HSE06+D3(BJ) gives ordered Zr₀.₅Ti₀.₅Te₂ (#12) (remark: doubtful: it includes the strain energy of another functional's geometry) a ΔHf of -0.89 eV atom⁻¹.
DFT (r2SCAN) gives TaTiIr10 (Pmmm) (1 + 1 superlattice) a ΔHf of -0.48 eV atom⁻¹.
hybrid DFT (HSE06) predicts that MoFePt₂ (#123) (remark: doubtful: it includes the strain energy of another functional's geometry) has a ΔHf of -0.43 eV atom⁻¹.
DFT-PBEsol predicts that La₂AgAuIn₆ (#99) (SL with (m, n) = (1, 1)) has a ΔHf of -0.46 eV atom⁻¹.
DFT (LDA) gives RbTlF₂ (#38) (SL with (m, n) = (3, 3)) (remark: doubtful: it includes the strain energy of another functional's geometry) a ΔHf of -2.45 eV atom⁻¹.
MACE-MPA-0 (machine-learned potential) predicts that ordered Ag₂In₀.₅Ga₀.₅ (#12) (SL with (m, n) = (2, 2)) has a ΔHf of -0.04 eV atom⁻¹.
PET-OMAD-S (machine-learned potential) gives Ti₂TaNbC₃ (#11) (SL with (m, n) = (2, 2)) a ΔHf of -0.82 eV atom⁻¹.
optB86b-vdW gives NiIrGe₂ (#26) (SL with (m, n) = (1, 1)) a ΔHf of -0.32 eV atom⁻¹.
DFT (LDA) gives Ca₂Ag₃Ga (#166) (remark: doubtful: it includes the strain energy of another functional's geometry) a ΔHf of -0.35 eV atom⁻¹.
DFT-PBEsol gives PbZrO3 (Amm2) a ΔHf of -2.54 eV atom⁻¹.
AM05 gives V₂Ru₄ZnSi (#129) (SL with (m, n) = (2, 2)) (remark: doubtful: it includes the strain energy of another functional's geometry) a ΔHf of -0.48 eV atom⁻¹.
DFT-PBEsol gives V6PdPt (Pm-3) (1 + 1 superlattice) a ΔHf of -0.31 eV atom⁻¹.
optB88-vdW predicts that Ir₄In₃Pb₃ (#10) (SL with (m, n) = (1, 1)) has a ΔHf of 0.27 eV atom⁻¹.
RPA@r2SCAN predicts that ordered Mo₀.₅W₀.₅N₂ (#187) (SL with (m, n) = (1, 1)) has a ΔHf of -0.20 eV atom⁻¹.
hybrid DFT (HSE06) gives MoWCoNi (P4/mmm) (2 + 2 superlattice) (remark: doubtful: it includes the strain energy of another functional's geometry) a ΔHf of 0.15 eV atom⁻¹.
DFT (LDA) gives HfNbSeSTe₂ (#156) (SL with (m, n) = (1, 1)) a ΔHf of -0.90 eV atom⁻¹.
r2SCAN+D3(BJ)-ATM predicts that CeSnO₄ (#123) (SL with (m, n) = (1, 1)) has a ΔHf of -2.56 eV atom⁻¹.
hybrid DFT (HSE06) gives Sc₈FeRuCo₂ (#89) (SL with (m, n) = (1, 1)) a ΔHf of -0.08 eV atom⁻¹.
SCAN+rVV10 gives TiWMn (#107) a ΔHf of -0.10 eV atom⁻¹.
hybrid DFT (HSE06) gives LaYAs2Te2 (Pmc21) (1 + 1 superlattice) (remark: doubtful: it includes the strain energy of another functional's geometry) a ΔHf of -1.39 eV atom⁻¹.
In experiments on CrB (Cmcm), the formation enthalpy is -75.4 kJ/mol (orthorhombic). DFT (r2SCAN) predicts that orthorhombic CrB has a ΔHf of -0.39 eV atom⁻¹.
DFT-PBEsol predicts that AgHfZrPd (#99) has a ΔHf of -0.42 eV atom⁻¹.
DFT (r2SCAN) gives Mg₂PdAl (#194) a ΔHf of -0.51 eV atom⁻¹.
BEEF-vdW gives ScInTeSe (Pm) (2 + 2 superlattice) (remark: doubtful: it includes the strain energy of another functional's geometry) a ΔHf of -1.00 eV atom⁻¹.
WC predicts that Ni₂Au (#164) (remark: doubtful: it includes the strain energy of another functional's geometry) has a ΔHf of 0.23 eV atom⁻¹.
r2SCAN+rVV10+SOC predicts that Nb₂IrPtSi₂ (#26) (SL with (m, n) = (1, 1)) has a ΔHf of -0.89 eV atom⁻¹.
WC predicts that Zr₃Ti₃CN₂ (#157) (SL with (m, n) = (1, 1)) (remark: doubtful: it includes the strain energy of another functional's geometry) has a ΔHf of -1.09 eV atom⁻¹.
DFT (r2SCAN) predicts that Hf₂AuAl (#139) has a ΔHf of -0.43 eV atom⁻¹.
DFT (r2SCAN) predicts that MnNi₅ (#38) has a ΔHf of -0.05 eV atom⁻¹.
DFT (r2SCAN) predicts that Co4Ni4N (I4/mmm) (1 + 1 superlattice) (remark: doubtful: it includes the strain energy of another functional's geometry) has a ΔHf of 0.06 eV atom⁻¹.
WC predicts that AgSb (#51) (remark: doubtful: it includes the strain energy of another functional's geometry) has a ΔHf of 0.08 eV atom⁻¹.
Experiment gives SrMoO4 (I41/a) a formation enthalpy of -2.6966 eV/atom (298 K). DFT (r2SCAN) gives scheelite-type SrMoO4 (I41/a) a ΔHf of -2.81 eV atom⁻¹.